First-principles data

Within r2SCAN, a substitutional Zn impurity at the Al site in AlN (aluminum nitride) (ground-state structure at each charge state q) (remark: not checked against measurements) is found to have a lowest principal value of the elastic dipole tensor for q = -1, E<sub>F</sub> = E<sub>VBM</sub> (positive = expansive) of -0.5 eV, a middle eigenvalue of the elastic dipole tensor, charge state -1, E<sub>F</sub> at the valence band maximum (positive for lattice expansion) of 8.5 eV and a highest principal component of the elastic dipole tensor, P<sub>max</sub> (charge state -1, Fermi level at the valence band maximum, positive for expansion of the host) of 8.5 eV.
Within PBEsol, interstitial Ga in alpha-Al2O3 (R-3c) (in the lowest form on its migration path) (remark: a rival form or path lies close; not checked against measurements) is found to have a lowest principal value of the elastic dipole tensor for q = +3, E<sub>F</sub> = E<sub>VBM</sub> (positive = expansive) of 9.3 eV, a middle eigenvalue of the elastic dipole tensor, charge state +3, E<sub>F</sub> at the valence band maximum (positive for lattice expansion) of 10.9 eV and a highest principal component of the elastic dipole tensor, P<sub>max</sub> (charge state +3, Fermi level at the valence band maximum, positive for expansion of the host) of 48.6 eV.
Within HSE06, a B–B defect pair (B<sub>Ga</sub>–B<sub>Ga</sub>) in GaN (gallium nitride) (ground-state structure at each charge state q) (remark: not checked against measurements) is found to have a lowest principal value of the elastic dipole tensor for q = +1, E<sub>F</sub> = E<sub>VBM</sub> (positive = expansive) of -30.3 eV, a middle eigenvalue of the elastic dipole tensor, charge state +1, E<sub>F</sub> at the valence band maximum (positive for lattice expansion) of -26.8 eV and a highest principal component of the elastic dipole tensor, P<sub>max</sub> (charge state +1, Fermi level at the valence band maximum, positive for expansion of the host) of -13.6 eV.
Within r2SCAN, a substitutional Os impurity at the Si site in alpha-quartz silica (P3<sub>2</sub>21) (ground-state structure at each charge state q) (remark: the spin is unsure; not checked against measurements) is found to have an algebraically smallest eigenvalue of P<sub>ij</sub>, the elastic dipole tensor, in the 0 charge state (positive if the crystal expands) of -1.6 eV, an intermediate eigenvalue of the elastic dipole tensor in charge state 0 (positive for lattice expansion) of 3.4 eV and an elastic dipole tensor, max. principal value (q = 0, > 0 for expansion) of 5.8 eV.